DFT results

| Formula | Case | Method | Remark | log10 of the Mo(110)/SiO2 uptake rate ratio at 250 °C | log10 of the Mo(110)/SiO2 uptake rate ratio at 400 °C | log10 of the Mo(110)/SiO2 uptake rate ratio at 550 °C |
|---|---|---|---|---|---|---|
| bare Mo(110) versus amorphous SiO2 with 4.1 OH per nm² | initial uptake of WCl5 with no inhibitor, precursor at 10 Pa | transition-state theory on rev-vdW-DF2//r2SCAN+rVV10 (no better than guessing on published processes) | this method missed its lab check on sticking probabilities; first steps on ideal surfaces, not a film's selectivity; one patch of a glass that a learned potential made; the slab has a lower form; this approach missed its lab check on selectivity; uptake on Mo(110) may be too high | 1.3 | 2.0 | 2.3 |